{"formula": "Y2InGaO6", "sg": "P-6m2", "case": "+3.6% shear strain between [11-20] and [0001]", "xc": "GGA-PBE", "⟨dNN⟩ [angstrom]": 2.082, "smallest first-neighbour distance of oxygen [angstrom]": 1.882, "longest O–neighbour distance in the first coordination sphere [angstrom]": 2.338}
{"formula": "Ni2ThGe2", "sg": "I4/mmm", "case": "biaxially strained by +1.5% in the (001) plane, cell otherwise fixed", "xc": "r²SCAN", "⟨dNN⟩ [angstrom]": 2.554, "smallest first-neighbour distance of thorium [angstrom]": 3.210, "longest Th–neighbour distance in the first coordination sphere [angstrom]": 3.532}